Computed values

crystal & system & functional & remark & result \\
\hline
In-Ga-O in the amorphous phase (In:Ga at. ratio 1:5) & O atom (bonded to 3 Ga; 3.83 Å from the defect) at interstitial H (charge -1; as a hydroxyl; nearest metals Ga at 2.6 Å, In at 2.7 Å, Ga at 2.8 Å, Ga at 3.1 Å and Ga at 3.2 Å) & r²SCAN & such values missed their lab check; a learned potential made the glass; metals trap two of the electrons, and in HSE06 such forms are almost never as stable as charge +1; includes a lasting rearrangement of the glass & ¹⁷O quadrupolar coupling constant C_Q 5.46 MHz; EFG tensor asymmetry 0.67 \\
amorphous In-Zn oxide (In:Zn = 5:1) & O atom (bonded to 3 In and 1 Zn; 3.46 Å from the defect) at interstitial H (charge -1; as a hydroxyl; nearest metals Zn at 2.2 Å, In at 2.3 Å, In at 2.6 Å, In at 2.8 Å and In at 3.4 Å) & HSE06 on r2SCAN geometries & such values missed their lab check; a learned potential made the glass; it may ionize in a larger cell; metals trap two of the electrons, and in HSE06 such forms are almost never as stable as charge +1 & ¹⁷O quadrupolar coupling constant C_Q -1.12 MHz \\
amorphous In-Ga oxide (In:Ga = 1:1) & O atom (bonded to 3 In and 1 Ga; 3.30 Å from the defect) at interstitial H (charge +1; as a hydroxyl; nearest metals In at 2.6 Å, In at 2.6 Å, In at 3.0 Å, In at 3.4 Å and In at 3.4 Å) & LAK on r2SCAN geometries & such values missed their lab check; a learned potential made the glass & ¹⁷O quadrupolar coupling constant C_Q -1.38 MHz \\